{"formula": "Ba₆Si", "sg": "No. 14", "xc": "r2SCAN meta-GGA", "D_calc [g/cm³]": 3.62, "cohesive energy of the solid [eV/atom]": 2.59, "total density of states (TDOS) at EF [per eV per atom]": 0.73}
{"formula": "Al₇Fe₄Nb", "sg": "No. 123", "xc": "r2SCAN meta-GGA", "D_calc [g/cm³]": 5.12, "E_hull (compound itself excluded from the hull) [meV per atom]": 46, "cohesive energy of the solid [eV/atom]": 4.46, "total density of states (TDOS) at EF [per eV per atom]": 0.24}
{"formula": "Al₂FeMn", "sg": "No. 47", "xc": "r2SCAN meta-GGA", "D_calc [g/cm³]": 5.17, "E_hull (compound itself excluded from the hull) [meV per atom]": 29, "cohesive energy of the solid [eV/atom]": 4.04, "total density of states (TDOS) at EF [per eV per atom]": 0.40}
{"formula": "CaLaNiFeO6", "sg": "Pc", "xc": "r²SCAN+U", "D_calc [g/cm³]": 5.82, "E_hull (compound itself excluded from the hull) [meV per atom]": -1, "total density of states (TDOS) at EF [per eV per atom]": 0.04}
{"formula": "GaCuGeP₃", "sg": "No. 17", "case": "spin-paired calculation", "xc": "r²SCAN+rVV10", "D_calc [g/cm³]": 4.36, "cohesive energy of the solid [eV/atom]": 3.86, "total density of states (TDOS) at EF [per eV per atom]": 0.409}
{"formula": "Fe₂NbLiP₂", "sg": "No. 11", "xc": "r2SCAN meta-GGA", "D_calc [g/cm³]": 5.83, "E_hull (compound itself excluded from the hull) [meV per atom]": 39, "cohesive energy of the solid [eV/atom]": 4.67, "total density of states (TDOS) at EF [per eV per atom]": 0.38}
{"formula": "Zr2N", "sg": "P-1", "case": "no spin", "xc": "r2SCAN meta-GGA", "D_calc [g/cm³]": 6.73, "cohesive energy of the solid [eV/atom]": 6.72, "total density of states (TDOS) at EF [per eV per atom]": 0.537}
{"formula": "HfZnO₃", "sg": "No. 7", "xc": "r2SCAN meta-GGA", "D_calc [g/cm³]": 8.47, "E_hull (compound itself excluded from the hull) [meV per atom]": 28, "cohesive energy of the solid [eV/atom]": 6.18}
{"formula": "Fe₃Mo₄Ti", "sg": "No. 166", "xc": "r2SCAN meta-GGA", "D_calc [g/cm³]": 8.73, "E_hull (compound itself excluded from the hull) [meV per atom]": 185, "cohesive energy of the solid [eV/atom]": 5.05, "total density of states (TDOS) at EF [per eV per atom]": 0.71}
{"formula": "Al₈Fe₂Cr₂Y", "sg": "No. 69", "xc": "r2SCAN meta-GGA", "D_calc [g/cm³]": 4.31, "E_hull (compound itself excluded from the hull) [meV per atom]": 24, "cohesive energy of the solid [eV/atom]": 4.10, "total density of states (TDOS) at EF [per eV per atom]": 0.34}
{"formula": "SnRhCoSc", "sg": "No. 216", "xc": "r2SCAN meta-GGA", "D_calc [g/cm³]": 8.50, "E_hull (compound itself excluded from the hull) [meV per atom]": 15, "cohesive energy of the solid [eV/atom]": 5.03, "total density of states (TDOS) at EF [per eV per atom]": 0.28}
{"formula": "Nb₄TiTe₂S₆", "sg": "No. 194", "xc": "DFT (PBEsol)", "D_calc [g/cm³]": 5.95, "total density of states (TDOS) at EF [per eV per atom]": 0.25}
{"formula": "Bi2SiS5", "sg": "P-1", "xc": "r²SCAN+rVV10", "D_calc [g/cm³]": 4.67, "cohesive energy of the solid [eV/atom]": 3.65}
{"formula": "V₂TiO₆", "sg": "No. 31", "xc": "r²SCAN+U", "D_calc [g/cm³]": 4.51, "E_hull (compound itself excluded from the hull) [meV per atom]": 10}
{"formula": "Bi₂Pb₂Pd₅CoSe₄", "sg": "No. 8", "xc": "r2SCAN meta-GGA", "D_calc [g/cm³]": 9.39, "cohesive energy of the solid [eV/atom]": 3.60, "total density of states (TDOS) at EF [per eV per atom]": 0.252}
{"formula": "SnCr₃La", "sg": "No. 11", "xc": "r2SCAN meta-GGA", "D_calc [g/cm³]": 6.52, "E_hull (compound itself excluded from the hull) [meV per atom]": 181, "cohesive energy of the solid [eV/atom]": 3.72, "total density of states (TDOS) at EF [per eV per atom]": 0.54}